First-principles data

| crystal | system | theory | remark | yttrium-89 principal hyperfine coupling closest to zero [MHz] | ⁸⁹Y hyperfine A-tensor eigenvalue of second-largest magnitude [MHz] | ⁸⁹Y hyperfine A-tensor eigenvalue of largest magnitude [MHz] |
|---|---|---|---|---|---|---|
| cubic Y2O3 | complex of a N substitutional on O and a Ca substitutional on Y, charge +2, spin 1, on the Y site with 6 O at a mean 2.28 Å, about C1 symmetry, nucleus: Y with 5 O at 2.13 to 2.28 Å and 1 N at 2.67 Å, 2.67 Å from the atom with the most spin | HSE | the isotropic part lacks core polarization | -1.85 | -1.92 | -5.32 |